Computed values

## 3C-SiC (space group F-43m, no. 216), substitutional Zn on the Si site, 3C polytype, charge -1, spin 1/2, about C3v symmetry, nucleus: C with 3 Si at 1.82 to 1.84 Å and 1 Zn at 2.01 Å, 3.36 Å from the atom with the most spin, mean of 3 alike
PBEsol on HSE06 geometries results
isotropic ¹³C hyperfine coupling a: 2.67 MHz
axial ¹³C hyperfine coupling b (A∥ = a + 2b): 5.04 MHz
net spin on the atom (in its Voronoi cell): 0.048 electrons

## C (space group Fd-3m, no. 227), complex of Sn on a lattice site and O on a lattice site, charge -1, spin 1/2, about C1 symmetry, nucleus: C with 4 C at 1.48 to 1.56 Å, 1.48 Å from the atom with the most spin
HSE06 hybrid DFT results
isotropic ¹³C hyperfine coupling a: -24.4 MHz
axial ¹³C hyperfine coupling b (A∥ = a + 2b): 1.74 MHz
net spin on the atom (in its Voronoi cell): 0.004 electrons
net s spin on the atom (in its PAW sphere): -0.004 electrons
net p spin on the atom (in its PAW sphere): -0.014 electrons